{"formula": "NbB2 (niobium boride)", "sg": "P6/mmm", "case": "Os_i migration", "xc": "PBEsol on r²SCAN geometries", "remark": "not checked against measurements", "migration energy in the (001) plane [eV]": 3.74, "upper-bound activation energy for migration in three dimensions [eV]": 4.10, "formation energy of the highest transition state for Os migration, referenced to bulk Os [eV]": 11.50, "relative energy of the true interstitial configuration, referenced to the most stable configuration with the atom on a host site [eV]": 3.27, "migration barrier for purely interstitial diffusion, without occupying a host lattice site [eV]": 0.47}
{"formula": "gaseous Ir(OMe)", "case": "name: methoxoiridium", "xc": "G0W0@ωB97X-D3(BJ)//ωB97X-D3(BJ)", "remark": "not checked against measurements", "E_B of occupied level 7 (numbered from the HOMO, degenerate levels grouped) [eV]": 10.2, "E_B of occupied level 8 (numbered from the HOMO, degenerate levels grouped) [eV]": 10.8, "E_B of occupied level 9 (numbered from the HOMO, degenerate levels grouped) [eV]": 11.8, "E_B of occupied level 10 (numbered from the HOMO, degenerate levels grouped) [eV]": 12.1, "E_B of occupied level 11 (numbered from the HOMO, degenerate levels grouped) [eV]": 12.2, "E_B of occupied level 12 (numbered from the HOMO, degenerate levels grouped) [eV]": 15.2}
{"formula": "P/N co-substituted rutile TiO2 (1 Ti-site P and 1 O-site N per 16 f.u.)", "case": "lowest arrangement found, stress-free, space group Cm", "xc": "r²SCAN+rVV10", "remark": "not checked against measurements; the rutile cell is partly reconstructed; the rutile cell can't hold a distortion that may lower it", "average Ti–ligand bond length [angstrom]": 1.941, "length of the shortest bond to any titanium atom [angstrom]": 1.786, "Ti-site ECoN": 5.5, "greatest distance of any Ti atom from its ideal site [angstrom]": 0.27, "average P–ligand bond length [angstrom]": 1.571, "length of the shortest bond to any phosphorus atom [angstrom]": 1.556}
{"formula": "α-quartz SiO2(0001) with a geminal silanol density of 9.7 nm⁻²", "case": "N atom (in C6H20AlN3; bonded to H, 2 C and Al; donating an H bond to O; N-C 1.48 Å, N-Al 1.99 Å) of reacted Al(NMe2)3 (turned into C6H20AlN3 (with H2 from the slab, on O)), coverage 0.70 per nm²", "xc": "PBEsol ΔSCF on r²SCAN+rVV10 geometries", "remark": "not checked against measurements; other products may be lower", "shift in nitrogen 1s binding energy from that of N bonded to 2 C and Al in vapor-phase tris(dimethylamino)aluminum (TDMAA) [eV]": 2.90}
{"formula": "amorphous indium zinc oxide with an atomic In:Zn ratio of 1:5", "case": "O atom (bonded to 2 In and 2 Zn; 3.61 Å from the defect) at an O vacancy holding one H (charge -1; as H on metal; the missing O was bonded to 2 In and 1 Zn; nearest metals In at 1.7 Å, Zn at 1.8 Å, In at 2.6 Å, Zn at 2.8 Å and In at 3.0 Å)", "xc": "HSE06 on r²SCAN geometries", "remark": "such values missed their lab check; a learned potential made the glass; it may ionize in a larger cell; metals trap two of the electrons, and in HSE06 such forms are almost never as stable as charge +1; the sign means little, as η is near 1", "C_Q (e²qQ/h) of ¹⁷O [MHz]": -3.56}
{"formula": "amorphous In-Ga-Zn oxide (In:Ga:Zn = 1:3:6)", "case": "Ga atom (bonded to 4 O at 1.84 to 1.89 Å), defect-free, quenched sample 7", "xc": "LAK on r²SCAN geometries", "remark": "such values missed their lab check; a learned potential made the glass", "quadrupole interaction constant C_Q of the ⁷¹Ga nucleus [MHz]": 16.7}
{"formula": "SiH2I2(ads) → SiHI2(ads) + H(ads) on CoSi2(111) (Si termination, Co precoverage 5.4 nm⁻²)", "case": "1.12 nm² cell", "xc": "harmonic transition-state theory on RPBE//rev-vdW-DF2", "remark": "no saddle was found on the path", "log10 of the reverse reaction rate per site in s⁻¹ at unit coverages and 300 °C": 7.4, "log10 of the reactive sticking coefficient at 300 °C": 0.0}
{"formula": "Au", "sg": "Fm-3m", "case": "rhodium diffusion by exchange with a vacancy, on Au's site, paired with a vacancy of Au", "xc": "PBEsol on r²SCAN geometries", "remark": "the same calculation in r2SCAN missed its lab check on differences between solutes", "diffusion activation energy at the equilibrium vacancy concentration [eV]": 2.19, "extrinsic diffusion activation energy (fixed vacancy concentration) [eV]": 1.54}